DFT results

With WC, we obtain for Ni2Pd2GeSi (P4/mmm) a theoretical E_gap of 0.0 eV. With DFT (PBEsol), we obtain for Mn3Fe3PdNi (Cmcm) (at 4.5 GPa) a length of lattice vector a of 7.969 Å, a unit-cell edge length b of 8.021 Å, a lattice constant c of 5.799 Å, a crystal density of 8.914 g/cm^3, a ⟨dNN⟩ of 2.438 Å and a shortest bond length from Ni to its first coordination sphere of 2.406 Å. With DFT (r2SCAN), we obtain for Ti4AgAl5 (P4/mmm) a length of lattice vector a of 2.837 Å, a lattice constant c of 19.98 Å, a crystal density of 4.484 g/cm^3 and a ⟨dNN⟩ of 2.818 Å. Calculations on ZnGeSe (P3m1) with mBEEF yield a reflectance (589 nm) of 69.45 %, a n at 589 nm of 2.984, an absorption index k at 589 nm of 4.816, a n at 193 nm of 0.986 and an absorption index k at 193 nm of 1.673. With DFT (r2SCAN), we obtain for TaNb6Co6 (R-3m) a length of lattice vector a of 4.956 Å, a lattice constant c of 25.83 Å, a crystal density of 9.902 g/cm^3, a ⟨dNN⟩ of 2.528 Å, a shortest bond length from Ta to its first coordination sphere of 2.500 Å and a longest Ta–neighbour distance in the first coordination sphere of 2.500 Å. With GLLB-SC, we obtain for Sb2Si3S9 (P63/m) ((0001)-plane biaxial strain: +2%) a theoretical minimum direct band gap of 3.463 eV. Calculations on Pb2NbO4 (I4/mmm) with hybrid DFT (HSE06) yield a formation energy per atom of -1.6 eV per atom. With r2SCAN+D3(BJ), we obtain for GaAlS3 (Cmc21) a median of the energy distribution of optical transitions of 6.896 eV.